alpha-aluminum oxide, Sn replacing Al, charge 0, spin 1/2, about C3 symmetry, nucleus: Al with 6 O at 1.85 to 2.01 Å, 4.94 Å from the atom with the most spin, mean of 3 alike by r2SCAN on HSE06 geometries (remark: this charge is never the stable one) → quadrupole coupling eQVzz/h of ²⁷Al 2.54 MHz, net spin on the atom (in its Voronoi cell) 0.001 electrons
AlN (aluminum nitride), P replacing N, charge +3, spin 1/2, about C1 symmetry, nucleus: Al with 3 N at 1.82 to 1.87 Å and 1 P at 2.22 Å, 2.22 Å from the atom with the most spin by HSE06 (remark: a lower, rearranged state exists) → quadrupole coupling eQVzz/h of ²⁷Al 11.0 MHz, field-gradient asymmetry η 0.28, net spin on the atom (in its Voronoi cell) 0.001 electrons, net s spin on the atom (in its PAW sphere) -0.002 electrons, net p spin on the atom (in its PAW sphere) -0.003 electrons, net d spin on the atom (in its PAW sphere) 0.001 electrons